First-principles data

DFT (PBEsol) gives Pd7Cu intermetallic (Fmmm, orthorhombic) (remark: without LO-TO splitting) a top zone-centre optical mode of 234 1/cm.
MACE-MPA-0 (machine-learned potential) predicts that Pt4Ni3Ga intermetallic (I4/mmm, tetragonal) has an elastic tensor component C44 of 95.75 GPa, a Hill-averaged Poisson ratio of 0.338, an aggregate compressional wave velocity V_P of 4.433 km s⁻¹, a transverse acoustic velocity v_T in polycrystalline form of 2.191 km s⁻¹ and a Debye temperature derived from elastic moduli of 306.1 K.